Simulation summary

Ca₃SiO₅ in P4/mmm, spin-paired calculation; r2SCAN; shear modulus 103 GPa; Young's modulus 253 GPa [experiment: Ca3SiO5 (phase not stated): Young's modulus 135 GPa]
RhPd in P63/mmc, no spin; r2SCAN; shear modulus 91 GPa; Young's modulus 242 GPa
NaCo3O6 in Cm; r2SCAN+rVV10; shear modulus 39 GPa; Young's modulus 101 GPa
Eu₂Au₂Cd in Immm; r2SCAN; shear modulus 21 GPa; Young's modulus 56 GPa